DFT results

GGA-PBEsol run on L12 Fe₃Ni finished: density of states within about 0.2 eV of the Fermi level = 1.264 states/eV per atom, spin polarisation near the Fermi level = -49.06 %, largest spin moment on one atom = 2.538 μB
GGA-PBEsol run on Ni₃Fe [Pmmn, no. 59], under +1.5% shear between [100] and [001] finished: density of states within about 0.2 eV of the Fermi level = 0.862 states/eV per atom, spin polarisation near the Fermi level = -62.94 %, largest spin moment on one atom = 2.712 μB, energy relative to the unstrained cell = 0.599 meV/atom, shear stress = 1.209 GPa [measured: unstrained Ni3Fe (Cu3Au type, Pm-3m): ordered moment 2.97 μB (for Fe, ordered, neutron diffraction)]
LDA run on In₄AlPSb₄ [P4mm, no. 99] finished: density of states within about 0.2 eV of the Fermi level = 0.444 states/eV per atom
r²SCAN run on PdNiSi₄ [R3̄m, no. 166] finished: density of states within about 0.2 eV of the Fermi level = 0.314 states/eV per atom